Simulation summary

| crystal | space group | case | functional | remark | result |
|---|---|---|---|---|---|
| LaC2BrO6 | C2/c | - | r2SCAN | - | calculated smallest direct band-gap energy Eg,dir 3.83 eV |
| monoclinic Na3V(CO3)(PO4) | P21/m, no. 11 | - | HSE06 | - | calculated smallest direct band-gap energy Eg,dir 3.22 eV |
| BaCaGa2Si2 | P63/mmc | - | r2SCAN | - | atomic volume 24.0 Å^3/atom |
| monoclinic C14H12Cl2CuN4S2 | P21, no. 4 | - | r2SCAN+rVV10 | - | E_f -0.11 eV atom⁻¹ |
| triclinic Tl2AuInBr6 | P1, no. 1 | - | r2SCAN+rVV10 | - | ⟨V_Bader⟩(Tl) 31.6 Å³; ⟨V_Bader⟩(Au) 25.5 Å³; ⟨V_Bader⟩(In) 15.4 Å³; ⟨V_Bader⟩(Br) 34.2 Å³ |
| orthorhombic Fr2Li2HfTe4 | C222, no. 21 | - | r2SCAN+rVV10 | - | energy above the ground-state hull 0.0 meV per atom; ρ_calc 5.57 g/cm3; ΔHf (incl. SOC) -1.196 eV atom⁻¹ |
| rhombohedral KPrTe2 | R-3m, no. 166 | - | HSE06 | 4f levels left out | calculated smallest direct band-gap energy Eg,dir 2.66 eV; bandgap calculated with spin–orbit coupling (SOC) 1.58 eV; calculated direct band gap with SOC 2.46 eV |
| orthorhombic TaCrCo | Imma, no. 74 | - | r2SCAN | - | interband part of Im ε(ω) at a photon energy of 0.5 eV 77; interband part of Im ε(ω) at a photon energy of 0.75 eV 62; interband part of Im ε(ω) at a photon energy of 1 eV 50; interband part of Im ε(ω) at a photon energy of 1.25 eV 40; interband part of Im ε(ω) at a photon energy of 1.5 eV 34; interband part of Im ε(ω) at a photon energy of 2 eV 33 |
| cubic TiCoNiSn | F-43m, no. 216 | - | r2SCAN | - | atomic volume 14.1 Å^3/atom |
| tetragonal SrFeCoGe2 | I-4m2, no. 119 | - | r2SCAN | - | Ge NQCC (absolute value) 56.8 MHz; frequency of the uppermost Ge NQR line 9.37 MHz |
| monoclinic PbTeF6 | P21/c, no. 14 | - | r2SCAN shifted to the HSE06 gap with spin–orbit coupling | - | direct-transition absorption onset at α = 1 × 10⁴ cm⁻¹ 5.58 eV; calculated E_onset − Eg 0.04 eV; direct-transition absorption onset at α = 10 × 10⁴ cm⁻¹ 5.89 eV; direct contribution to the absorption coefficient at 589 nm 0.00 per μm; ideal PCE at 0.5 μm absorber thickness (direct transitions only) 0.0 % |
| Ca2NiCu3Sb4 | P-4m2 | - | r2SCAN | - | volume-specific absorption cross-section σ_abs/V of a small sphere in H₂O (400–700 nm) 18 μm²/μm³; volume-specific absorption cross-section σ_abs/V of a small sphere in H₂O (700–1350 nm) 8.3 μm²/μm³ |
| Ti3Pt2In3 | P-62m | - | r2SCAN | - | stiffness matrix element C11 218 GPa; stiffness matrix element C12 100 GPa; stiffness matrix element C13 97.5 GPa; stiffness matrix element C33 186 GPa; stiffness matrix element C44 69.0 GPa |
| Cu4SnSb | F-43m | 121Sb Mössbauer spectrum | r2SCAN | - | isomeric shift of Sb referred to InSb -3.56 mm/s; antimony nuclear quadrupole coupling e²Qq 0.00 mm/s |
| Sc2NiP2 | P63/mmc | - | r2SCAN | - | unscreened Drude ħω_p 2.74 eV; unscreened plasma energy (minimum over polarisation directions) 1.88 eV; first (lowest) plasmon energy 17.78 eV; solar absorptance of an opaque sample 55 %; fraction of daylight transmitted by a 10-nm-thick film 33 %; energy width ΔE of the hyperbolic window 0.18 eV |
| Fe2TaIn | Fm-3m | - | r2SCAN | - | interband part of Im ε(ω) at a photon energy of 0.5 eV 54; interband part of Im ε(ω) at a photon energy of 0.75 eV 40; interband part of Im ε(ω) at a photon energy of 1 eV 30; interband part of Im ε(ω) at a photon energy of 1.25 eV 27; interband part of Im ε(ω) at a photon energy of 1.5 eV 27; interband part of Im ε(ω) at a photon energy of 2 eV 17 |
| triclinic CsGaUO2(PO4)2 | P-1, no. 2 | - | r2SCAN | - | O 2p electron count per atom (filled states) 4.8; barycentre of the filled part of the O 2p band referenced to the valence band edge Ev -2.62 eV |
| tetragonal NaAg2AcF8 | I422, no. 97 | - | r2SCAN | - | F 2p electron count per atom (filled states) 5.6; barycentre of the filled part of the F 2p band referenced to the valence band edge Ev -2.89 eV |
| La3Pd7B2 | R-3m | - | r2SCAN | - | Bader partial charge averaged over La sites 1.39 e; Bader partial charge averaged over Pd sites -0.60 e; Bader partial charge averaged over B sites 0.03 e |
| cubic PtSbP | P213, no. 198 | - | r2SCAN | - | E_f -0.58 eV atom⁻¹ |
| B2 TiTc | - | - | r2SCAN | - | reflectance at 450 nm 54 %; reflectance at 550 nm 49 %; reflectance at 633 nm 46 %; reflectance at 650 nm 45 % |
| orthorhombic Cs2MnS2 | Ibam, no. 72 | - | r2SCAN+rVV10 | - | largest magnetic moment from the spin density integrated over an atomic sphere 4.08 μB |
| rhombohedral CuMnTeSe | R3m, no. 160 | - | r2SCAN+rVV10 | - | Te 5p electron count per atom (filled states) 4.6; EF-referenced center of mass of the occupied Te 5p partial DOS -2.71 eV; Se 4p electron count per atom (filled states) 5.0; EF-referenced center of mass of the occupied Se 4p partial DOS -3.12 eV |
| triclinic RbBi2Br7 | P-1, no. 2 | - | r2SCAN+rVV10 | - | atomic volume 35.0 Å^3/atom |